DFT results

* Sr4Ir2Pt2CN3 in Fmmm: MACE-MPA-0 (machine-learned potential) (remark: doubtful: the cell and its end members may not have kept one structure) enthalpy of mixing ΔH_mix from the Pmmm end members Sr₂IrPtN₂ and Sr₂IrPtC₂ -35.75 meV per atom